DFT results

r2SCAN + harmonic transition-state theory predicts that argon interstitial migration in cubic Mo in Im-3m (under 1 bar of Ar, as if the solution stayed dilute and no compound formed) (remark: not checked against measurements) has a log₁₀[Φ/(atoms m⁻¹ s⁻¹)] at 100 °C of -161.9, a log₁₀[Φ/(atoms m⁻¹ s⁻¹)] at 400 °C of -83.0 and a log₁₀[Φ/(atoms m⁻¹ s⁻¹)] at 800 °C of -46.4.